Simulation summary

Within rev-vdW-DF2, Al(CH2CHCH2)Cl adsorbed on Al/Ni-terminated NiAl(110) is found to have a shortest bond from adsorbate Al to surface Ni of 2.36 Å, a shortest bond from adsorbate Al to surface Al of 2.84 Å, a shortest bond from adsorbate C to surface Al of 2.46 Å, a Al-C bond length within the adsorbate of 2.04 Å, a longest C-C bond length within the adsorbate of 1.45 Å and a Al-Cl bond length within the adsorbate of 2.22 Å.